DFT results

Ti at the Σ13 symmetric tilt grain boundary of hcp Ru with boundary plane (314̄0) and tilt axis [0001] (substituting on the most compressed Ru site, one solute atom per 0.83 nm²) was studied in r²SCAN (remark: this method missed its lab check), where its segregation energy relative to a substitutional site in bulk Ru (negative = favorable segregation) equals -0.33 eV.